HSE06 run on beta-Si3N4 [P63/m], C on Si's site next to a vacancy of Si, charge 0, spin 1, about C1 symmetry, nucleus: N with 2 Si at 1.63 to 1.64 Å, 2.97 Å from the atom with the most spin (remark: the ground state is unsure) finished: smallest-magnitude principal value of the ¹⁴N hyperfine tensor = 5.08 MHz, intermediate-magnitude principal value of the ¹⁴N hyperfine tensor = 5.48 MHz, A(¹⁴N) principal value (largest in magnitude) = 11.5 MHz, core-polarization contribution to the ¹⁴N isotropic hyperfine coupling constant = -2.03 MHz
HSE06 run on wurtzite gallium mononitride, iron–vacancy defect pair (FeGa–VGa), charge -3, spin 5/2, about C1 symmetry, nucleus: N with 3 Ga at 1.91 to 1.94 Å and 1 Fe at 2.03 Å, 2.03 Å from the atom with the most spin finished: smallest-magnitude principal value of the ¹⁴N hyperfine tensor = 5.04 MHz, intermediate-magnitude principal value of the ¹⁴N hyperfine tensor = 5.31 MHz, A(¹⁴N) principal value (largest in magnitude) = 8.25 MHz, core-polarization contribution to the ¹⁴N isotropic hyperfine coupling constant = -1.11 MHz
HSE06 run on w-aluminium nitride, aluminum on the nitrogen site (AlN), charge 0, spin 1, about C3v symmetry, nucleus: N with 4 Al at 1.87 to 1.92 Å, 3.17 Å from the atom with the most spin, mean of 6 alike finished: smallest-magnitude principal value of the ¹⁴N hyperfine tensor = 7.24 MHz, intermediate-magnitude principal value of the ¹⁴N hyperfine tensor = 7.29 MHz, A(¹⁴N) principal value (largest in magnitude) = 11.9 MHz, core-polarization contribution to the ¹⁴N isotropic hyperfine coupling constant = -1.35 MHz
HSE06 run on sinoite (disilicon dinitride oxide), aluminum-on-silicon substitution (AlSi), charge 0, spin 1/2, about C1 symmetry, nucleus: N with 3 Si at 1.71 to 1.73 Å, 2.77 Å from the atom with the most spin finished: smallest-magnitude principal value of the ¹⁴N hyperfine tensor = -1.00 MHz, intermediate-magnitude principal value of the ¹⁴N hyperfine tensor = -1.19 MHz, A(¹⁴N) principal value (largest in magnitude) = 5.53 MHz, core-polarization contribution to the ¹⁴N isotropic hyperfine coupling constant = -2.11 MHz